Ru<sub>4</sub>Nb<sub>3</sub>Ta (P4/mmm) | r²SCAN | mean interband ε2 from 800 to 2500 nm 41
MoGdO<sub>4</sub>Br (P-1) | r²SCAN | electron effective mass 1.80 m_e
CaMgZnF6 (P-31c) | r²SCAN | quadrupole coupling size (Mg) 1.62 MHz | highest NQR line (Mg) 0.487 MHz | field gradient Vzz (Zn) 1.37 ×10²¹ V/m² | field gradient's asymmetry (Zn) 0.00 | quadrupole coupling size (Zn) 4.05 MHz | highest NQR line (Zn) 1.21 MHz
CuTbCaSe<sub>2</sub>S (Cmcm) | r²SCAN shifted to the HSE06 gap | refractive index at long wavelengths 2.61 | electronic permittivity 6.82 | refractive index at 589 nm 2.83 | birefringence at long wavelengths 0.050 | birefringence at 589 nm 0.052 | onset of direct absorption at 1 per μm 2.52 eV